Simulation summary

Y5As4P (I4/m) by r2SCAN meta-GGA → plasma frequency 1.73 eV, v<sub>F</sub>,rms 6.09 ×10⁵ m/s, product of resistivity and mean free path 102 ×10⁻¹⁶ Ω m², lowest free-carrier plasma energy 1.72 eV, max. plasma freq. 1.73 eV, ρλ product along the best axis 101 ×10⁻¹⁶ Ω m²
Bi<sub>2</sub>MnHf<sub>4</sub> (I4/mcm) by r2SCAN meta-GGA → magnetic moment 0.00 Bohr magnetons per atom